Relaxed structures from a DFT study of Si on P's site at the perfect screw dislocation in GaP (F-43m)

They can include metastable forms and reference structures, such as a clean host or a free molecule. Learned potentials proposed many of the starting structures, and made any amorphous part.

The defect in the dipole's cell (Ga288P287Si, charge -1), relaxed in r2SCAN:
576
Lattice="20.4179 -18.8984 1.9269 19.8643 18.8984 -1.9277 0 0 15.4207" pbc="T T T"
Ga 28.945 9.836 -0.936
P 13.312 8.981 -0.714
P 26.704 9.1 -0.726
Ga 13.308 6.624 -0.644
Ga 15.535 9.787 -0.571
Ga 24.45 13.035 -0.573
P 17.797 5.887 -0.481
P 24.484 5.942 -0.54
Ga 20.02 6.695 -0.465
P 20.009 9.057 -0.507
Ga 22.234 9.864 -0.545
P 15.534 12.146 -0.539
P 22.225 12.227 -0.488
Ga 17.752 12.958 -0.454
Ga 17.827 3.529 -0.34
P 17.732 15.316 -0.314
Ga 19.942 16.137 -0.286
Ga 39.153 0.385 0.021
P 19.874 18.492 -0.031
Ga 5.564 0.46 0.096
Ga 28.83 0.509 0.214
P 24.704 -3.514 0.374
Ga 13.576 -2.842 0.368
Ga 26.933 -2.692 0.445
P 5.475 2.807 0.369
Ga 34.584 3.481 0.419
P 32.382 2.647 0.592
Ga 7.7 3.557 0.607
Ga 11.349 -6.053 0.743
P 11.393 -3.734 0.662
P 7.701 5.927 0.711
P 29.223 -6.677 0.809
Ga 30.079 6.685 0.871
P 9.94 9.037 0.95
P 30.082 9.051 0.945
Ga 9.933 6.673 1.028
P 9.088 -6.7 1.073
Ga 31.448 -5.912 1.162
P 31.429 -3.538 1.249
P 27.822 6.016 1.177
Ga 12.183 9.778 1.171
Ga 25.59 9.885 1.241
P 12.238 2.679 1.295
Ga 27.833 3.683 1.258
P 14.44 5.855 1.327
P 25.59 12.252 1.309
Ga 16.666 6.656 1.424
Ga 23.367 6.726 1.395
P 16.659 9.016 1.373
P 23.36 9.089 1.367
Ga 18.882 9.824 1.421
Ga 14.407 12.933 1.374
P 4.555 -3.498 1.518
Ga 33.66 -2.803 1.522
Ga 6.767 -2.662 1.451
P 10.303 -0.552 1.504
P 25.627 2.799 1.527
Ga 14.455 3.493 1.471
P 21.143 5.918 1.47
P 18.872 12.184 1.468
Ga 21.092 12.994 1.463
P 18.95 2.741 1.623
Ga 21.166 3.556 1.608
P 21.061 15.353 1.614
P 33.539 -0.449 1.818
Ga 12.441 0.354 1.846
Ga 25.567 0.424 1.842
P 16.821 -0.435 1.949
P 23.387 -0.38 1.92
Ga 2.198 0.422 1.925
Ga 19.027 0.387 1.898
Ga 35.77 0.356 1.927
P 6.687 -0.323 2.003
P 19.225 -16.157 2.201
Ga 21.437 -15.337 2.216
P 21.334 -3.547 2.202
Ga 16.886 -2.792 2.189
Ga 23.55 -2.727 2.238
P 19.146 -6.715 2.349
P 14.672 -3.604 2.315
P 35.733 2.707 2.293
Ga 4.36 3.588 2.309
P 21.415 -12.977 2.35
Ga 16.938 -12.245 2.395
Ga 23.637 -12.171 2.422
P 16.933 -9.882 2.446
Ga 19.156 -9.076 2.397
Ga 14.682 -5.964 2.444
Ga 21.368 -5.905 2.353
P 14.715 -13.047 2.492
P 23.636 -9.808 2.451
P 25.866 -6.637 2.507
P 28.13 -3.478 2.516
Ga 10.197 -2.8 2.5
Ga 25.862 -8.998 2.579
P 8.825 2.886 2.621
Ga 31.227 3.5 2.625
Ga 12.457 -9.109 2.655
P 12.46 -6.752 2.668
Ga 28.108 -5.851 2.678
P 31.22 5.873 2.732
Ga 28.87 0.57 2.81
Ga 8.744 0.566 2.896
Ga 28.95 9.855 2.922
P 11.08 5.87 3.023
P 32.607 -6.77 3.083
Ga 7.964 -5.862 3.06
P 28.97 2.892 3.133
Ga 11.078 3.499 3.12
P 13.303 9.011 3.147
P 26.709 9.108 3.145
P 7.987 -3.484 3.22
Ga 30.347 -2.797 3.231
Ga 13.31 6.647 3.215
Ga 26.708 6.747 3.15
P 24.483 5.951 3.32
P 20.007 9.049 3.347
Ga 15.532 9.797 3.284
Ga 22.232 9.857 3.31
P 15.525 12.158 3.316
Ga 24.449 13.027 3.276
P 34.816 -3.607 3.426
Ga 24.505 3.588 3.44
P 17.791 5.876 3.374
Ga 20.015 6.688 3.389
P 22.225 12.219 3.365
Ga 17.747 12.964 3.402
Ga 3.408 -2.723 3.504
P 15.59 2.7 3.457
Ga 17.814 3.514 3.517
P 17.72 15.324 3.544
Ga 37.026 -2.792 3.554
P 22.287 2.778 3.555
Ga 19.932 16.142 3.574
P 26.821 -0.318 3.747
P 3.268 -0.377 3.833
P 36.97 -0.434 3.793
Ga 15.63 0.355 3.819
Ga 22.328 0.421 3.826
Ga 39.171 0.386 3.846
P 19.852 18.498 3.837
P 13.383 -0.459 3.919
P 20.139 -0.407 3.851
Ga 32.579 0.347 3.885
Ga 5.447 0.429 3.917
P 22.565 -16.122 4.121
P 18.008 -3.581 4.13
Ga 20.22 -2.762 4.102
Ga 18.087 -15.381 4.16
P 24.696 -3.497 4.225
Ga 13.525 -2.809 4.223
P 30.433 -0.545 4.222
P 5.487 2.799 4.226
P 18.067 -13.017 4.302
Ga 20.289 -12.206 4.287
P 20.283 -9.843 4.327
P 22.501 -6.672 4.305
Ga 18.03 -5.94 4.272
Ga 26.912 -2.656 4.286
Ga 34.592 3.49 4.282
P 24.76 -12.952 4.356
Ga 15.813 -9.108 4.391
Ga 22.508 -9.034 4.363
P 15.81 -6.748 4.357
Ga 24.728 -5.86 4.391
Ga 13.589 -12.267 4.463
Ga 26.984 -12.164 4.526
P 13.591 -9.908 4.534
P 26.985 -9.807 4.53
P 11.278 -3.508 4.499
P 32.378 2.676 4.456
Ga 7.69 3.674 4.503
Ga 11.299 -5.904 4.592
P 7.685 6.004 4.579
P 29.231 -6.697 4.667
Ga 30.073 6.672 4.719
Ga 29.223 -9.056 4.75
P 9.943 9.049 4.807
P 30.078 9.04 4.795
P 9.08 -6.673 4.935
Ga 9.938 6.687 4.882
Ga 31.494 -6.049 5
P 27.838 5.934 5.037
P 31.535 -3.731 5.078
Ga 27.846 3.56 5.136
Ga 12.181 9.791 5.054
Ga 25.578 9.892 5.097
P 12.226 2.63 5.18
P 14.435 5.835 5.179
P 16.658 9.012 5.224
P 23.355 9.086 5.224
P 25.574 12.25 5.169
Ga 14.407 12.929 5.243
Ga 6.787 -2.698 5.279
Ga 14.448 3.467 5.335
P 21.138 5.919 5.326
Ga 16.662 6.648 5.278
Ga 23.361 6.723 5.254
Ga 18.883 9.822 5.274
P 18.876 12.184 5.318
Ga 21.098 12.997 5.315
P 4.563 -3.512 5.366
Ga 33.718 -2.843 5.372
P 25.617 2.808 5.378
Ga 8.717 0.523 5.513
P 18.948 2.741 5.476
Ga 21.164 3.559 5.46
P 21.072 15.358 5.462
Ga 25.699 0.456 5.648
P 33.777 -0.487 5.693
P 16.815 -0.442 5.747
Ga 19.011 0.385 5.726
P 6.58 -0.372 5.791
P 23.479 -0.364 5.764
Ga 2.193 0.422 5.81
Ga 35.929 0.359 5.782
Ga 12.352 0.318 5.915
Ga 16.877 -2.796 6.03
P 19.227 -16.158 6.052
Ga 21.439 -15.342 6.067
P 14.665 -3.613 6.139
P 21.346 -3.539 6.064
Ga 23.563 -2.713 6.101
P 35.756 2.702 6.143
Ga 4.358 3.587 6.149
P 21.418 -12.981 6.204
P 19.151 -6.71 6.21
Ga 21.375 -5.899 6.212
Ga 16.939 -12.242 6.253
Ga 23.639 -12.173 6.278
P 16.935 -9.879 6.307
P 23.633 -9.813 6.305
Ga 19.159 -9.072 6.256
Ga 14.679 -5.972 6.285
P 28.09 -3.511 6.345
P 14.715 -13.043 6.357
Ga 25.862 -9.02 6.43
P 25.856 -6.658 6.357
P 8.821 2.762 6.411
Ga 12.452 -9.114 6.476
P 12.451 -6.753 6.465
Ga 28.089 -5.872 6.525
P 30.426 -0.565 6.537
Ga 31.18 3.495 6.508
Ga 10.196 -2.894 6.568
P 31.204 5.868 6.588
Ga 28.944 9.837 6.776
Ga 7.944 -5.874 6.929
Ga 30.341 -2.89 6.884
P 10.29 -0.569 6.91
Ga 11.039 3.499 6.949
P 11.067 5.865 6.872
P 32.597 -6.751 6.99
P 28.958 2.766 7.041
Ga 26.703 6.747 6.975
P 13.313 8.979 6.994
P 26.703 9.101 6.986
P 7.947 -3.511 7.107
Ga 13.308 6.623 7.065
Ga 15.536 9.786 7.138
Ga 24.45 13.037 7.138
P 17.797 5.887 7.231
P 24.483 5.943 7.172
Ga 20.019 6.696 7.246
P 20.009 9.057 7.204
Ga 22.234 9.865 7.166
P 15.535 12.145 7.17
P 22.224 12.228 7.224
P 34.811 -3.613 7.313
P 15.615 2.707 7.318
Ga 24.504 3.58 7.31
Ga 17.754 12.956 7.255
Ga 37.02 -2.796 7.423
Ga 3.422 -2.715 7.352
P 22.283 2.776 7.407
Ga 17.827 3.53 7.372
P 17.734 15.314 7.396
Ga 19.944 16.136 7.423
Ga 32.49 0.31 7.539
Ga 22.331 0.418 7.649
P 3.351 -0.366 7.691
P 20.12 -0.402 7.692
P 26.714 -0.374 7.656
P 36.964 -0.442 7.705
Ga 15.789 0.365 7.671
Ga 39.157 0.385 7.73
P 19.878 18.491 7.676
P 13.639 -0.486 7.757
Ga 5.566 0.461 7.806
Ga 28.854 0.523 7.94
P 22.559 -16.12 7.98
Ga 18.1 -15.373 8.015
P 17.992 -3.575 7.982
Ga 20.208 -2.758 7.953
Ga 20.293 -12.206 8.14
Ga 18.02 -5.936 8.126
P 24.704 -3.514 8.084
Ga 13.575 -2.842 8.079
P 5.476 2.807 8.08
Ga 34.582 3.463 8.123
P 18.073 -13.014 8.156
P 24.761 -12.95 8.214
P 20.285 -9.845 8.181
Ga 15.802 -9.105 8.247
Ga 22.509 -9.038 8.219
P 15.797 -6.741 8.213
P 22.501 -6.678 8.161
Ga 24.728 -5.872 8.248
Ga 26.932 -2.699 8.175
Ga 13.575 -12.257 8.322
P 32.362 2.626 8.282
Ga 7.7 3.557 8.318
Ga 26.981 -12.144 8.411
P 13.571 -9.886 8.388
P 26.986 -9.79 8.399
P 11.393 -3.734 8.373
P 7.701 5.927 8.42
P 29.224 -6.676 8.52
Ga 11.348 -6.053 8.454
Ga 29.229 -9.043 8.61
Ga 30.079 6.68 8.581
Ga 9.933 6.672 8.738
P 9.94 9.036 8.659
P 30.082 9.047 8.655
P 9.088 -6.699 8.784
Ga 31.445 -5.901 8.862
P 27.825 6.003 8.88
Ga 12.182 9.78 8.873
P 31.422 -3.512 8.953
P 12.238 2.679 9.006
Ga 27.838 3.669 8.957
P 14.44 5.856 9.037
Ga 25.589 9.886 8.952
P 25.589 12.253 9.02
Ga 16.665 6.657 9.135
Ga 23.367 6.726 9.107
P 16.658 9.017 9.084
P 23.36 9.089 9.078
Ga 18.881 9.825 9.132
Ga 14.405 12.934 9.082
P 4.555 -3.497 9.23
Ga 33.668 -2.808 9.23
Ga 6.767 -2.662 9.162
P 10.302 -0.552 9.214
P 25.632 2.794 9.232
Ga 14.454 3.494 9.182
P 21.142 5.918 9.181
P 18.871 12.185 9.179
Ga 21.091 12.995 9.175
P 18.95 2.741 9.334
Ga 21.166 3.556 9.319
P 21.059 15.353 9.325
P 33.534 -0.46 9.531
Ga 25.597 0.418 9.543
P 23.409 -0.38 9.623
Ga 2.201 0.422 9.633
Ga 12.44 0.355 9.557
Ga 19.027 0.387 9.611
Ga 35.773 0.354 9.632
P 16.821 -0.435 9.661
P 6.687 -0.323 9.714
P 19.224 -16.157 9.913
Ga 21.437 -15.337 9.927
P 21.336 -3.547 9.912
Ga 16.886 -2.792 9.9
P 14.672 -3.605 10.026
Ga 23.553 -2.728 9.952
P 35.725 2.702 10.005
Ga 4.36 3.587 10.019
P 21.415 -12.977 10.061
Ga 16.932 -12.254 10.106
Ga 23.637 -12.171 10.133
Ga 19.154 -9.079 10.107
P 19.145 -6.717 10.059
Ga 21.368 -5.906 10.063
P 14.706 -13.062 10.201
P 16.929 -9.888 10.156
P 23.636 -9.809 10.162
P 25.866 -6.639 10.219
Ga 14.682 -5.965 10.155
P 28.134 -3.482 10.229
Ga 10.196 -2.8 10.21
Ga 25.862 -8.999 10.291
P 8.825 2.886 10.332
Ga 12.456 -9.111 10.365
P 12.46 -6.754 10.379
Ga 28.108 -5.854 10.393
Ga 31.219 3.487 10.351
P 31.22 5.863 10.439
Ga 28.909 0.557 10.527
Ga 8.744 0.566 10.607
Ga 28.95 9.852 10.632
P 11.079 5.871 10.733
P 32.605 -6.767 10.781
Ga 7.963 -5.862 10.771
P 28.966 2.879 10.838
Ga 11.078 3.5 10.831
P 7.987 -3.484 10.931
Ga 13.309 6.65 10.924
Ga 26.711 6.739 10.856
P 13.3 9.015 10.854
P 26.711 9.102 10.852
Ga 30.353 -2.782 10.954
P 24.485 5.947 11.028
Ga 15.53 9.8 10.994
Ga 22.231 9.858 11.021
P 15.521 12.16 11.027
Ga 24.448 13.027 10.987
P 34.814 -3.609 11.138
Ga 24.509 3.584 11.149
P 17.791 5.876 11.085
Ga 20.015 6.688 11.1
P 20.006 9.05 11.058
P 22.224 12.219 11.076
Ga 17.743 12.966 11.113
Ga 3.406 -2.723 11.215
P 15.59 2.701 11.167
Ga 17.814 3.515 11.227
Ga 37.024 -2.793 11.261
P 22.291 2.776 11.263
P 17.716 15.326 11.255
Ga 19.928 16.143 11.284
P 3.267 -0.377 11.544
P 36.975 -0.436 11.496
P 26.841 -0.327 11.452
Ga 15.63 0.355 11.529
Ga 22.341 0.419 11.53
P 19.848 18.498 11.547
P 13.382 -0.459 11.63
P 20.148 -0.407 11.557
Ga 32.576 0.332 11.612
Ga 5.446 0.428 11.628
Ga 39.173 0.385 11.55
P 22.565 -16.123 11.831
P 18.009 -3.582 11.84
Ga 20.222 -2.762 11.812
Ga 18.082 -15.385 11.871
P 24.7 -3.499 11.936
Ga 13.524 -2.809 11.933
P 30.438 -0.557 11.916
P 5.486 2.799 11.937
P 18.063 -13.021 12.013
Ga 20.286 -12.209 11.997
P 20.28 -9.846 12.037
P 22.499 -6.674 12.015
Ga 18.03 -5.941 11.982
Ga 26.923 -2.67 12.011
Ga 34.584 3.484 12.001
P 24.759 -12.954 12.066
Ga 15.812 -9.111 12.101
Ga 22.506 -9.036 12.073
P 15.81 -6.75 12.067
Ga 24.727 -5.862 12.103
Ga 13.588 -12.273 12.175
Ga 26.983 -12.165 12.237
P 13.59 -9.913 12.243
P 26.984 -9.81 12.241
P 11.278 -3.509 12.209
P 32.373 2.667 12.178
Ga 7.689 3.674 12.214
Ga 11.299 -5.905 12.303
P 7.684 6.004 12.29
P 29.231 -6.701 12.379
Ga 30.075 6.667 12.432
Ga 29.221 -9.057 12.461
P 9.942 9.048 12.518
P 30.079 9.037 12.504
P 9.08 -6.675 12.645
Ga 9.937 6.687 12.593
Ga 31.497 -6.053 12.703
P 27.84 5.93 12.744
P 31.536 -3.75 12.788
Ga 12.18 9.792 12.765
Ga 25.58 9.889 12.805
P 12.225 2.631 12.89
Ga 27.847 3.557 12.858
P 14.434 5.838 12.889
P 16.656 9.014 12.934
P 23.356 9.084 12.933
P 25.575 12.248 12.878
Ga 6.786 -2.698 12.99
Ga 14.447 3.469 13.044
P 21.139 5.918 13.035
Ga 16.661 6.65 12.989
Ga 23.363 6.721 12.963
Ga 18.881 9.823 12.984
P 18.874 12.186 13.028
Ga 14.402 12.933 12.955
Ga 21.096 12.998 13.026
P 4.561 -3.512 13.077
Ga 33.709 -2.836 13.084
P 25.618 2.805 13.088
Ga 8.716 0.523 13.224
P 18.949 2.74 13.185
Ga 21.166 3.558 13.169
P 21.07 15.359 13.172
P 33.79 -0.488 13.416
Ga 19.015 0.384 13.433
Ga 25.712 0.454 13.359
P 6.579 -0.372 13.502
P 16.818 -0.442 13.455
P 23.487 -0.366 13.47
Ga 2.189 0.421 13.521
Ga 35.93 0.353 13.485
Ga 12.351 0.318 13.625
Ga 16.878 -2.796 13.74
P 19.224 -16.16 13.762
Ga 21.436 -15.344 13.777
P 14.666 -3.613 13.849
P 21.348 -3.539 13.774
Ga 23.566 -2.715 13.811
P 21.415 -12.984 13.914
P 19.151 -6.711 13.92
Ga 21.374 -5.9 13.922
P 35.755 2.7 13.857
Ga 4.356 3.586 13.859
Ga 16.936 -12.244 13.965
Ga 23.636 -12.177 13.988
P 16.933 -9.88 14.017
P 23.628 -9.818 14.015
Ga 19.158 -9.073 13.966
Ga 14.679 -5.973 13.995
P 14.713 -13.046 14.07
Ga 25.857 -9.027 14.14
P 25.848 -6.67 14.067
P 28.094 -3.531 14.053
P 8.821 2.762 14.121
Ga 12.452 -9.116 14.186
P 12.451 -6.754 14.174
Ga 28.078 -5.879 14.233
Ga 31.175 3.49 14.246
Ga 10.195 -2.894 14.278
Si 30.413 -0.558 14.27
P 31.204 5.867 14.302
Ga 7.944 -5.875 14.639
Ga 30.356 -2.878 14.6
P 10.289 -0.569 14.62
P 11.066 5.865 14.583
P 32.595 -6.754 14.701
Ga 11.039 3.5 14.66
Ga 26.705 6.744 14.686
P 7.947 -3.511 14.817
P 28.944 2.782 14.773
P 34.806 -3.611 15.025
P 15.615 2.708 15.027
Ga 24.504 3.579 15.021
Ga 37.013 -2.793 15.135
Ga 3.42 -2.715 15.063
P 22.283 2.775 15.116
Ga 32.442 0.307 15.265
P 3.348 -0.365 15.403
P 20.121 -0.403 15.4
P 26.682 -0.366 15.391
P 36.962 -0.44 15.417
Ga 15.79 0.365 15.379
Ga 22.332 0.417 15.355
P 13.639 -0.486 15.466
P 22.558 -16.12 15.69
Ga 18.095 -15.374 15.726
P 17.993 -3.575 15.692
Ga 20.208 -2.758 15.662
Ga 20.292 -12.206 15.85
Ga 18.021 -5.936 15.836
P 18.073 -13.014 15.867
P 24.76 -12.952 15.924
P 20.284 -9.845 15.892
Ga 22.508 -9.038 15.929
P 15.797 -6.74 15.923
P 22.499 -6.679 15.872
Ga 13.573 -12.256 16.034
Ga 15.803 -9.104 15.957
Ga 24.726 -5.872 15.956
Ga 26.98 -12.146 16.122
P 13.571 -9.884 16.099
P 26.985 -9.792 16.11
Ga 29.227 -9.042 16.321
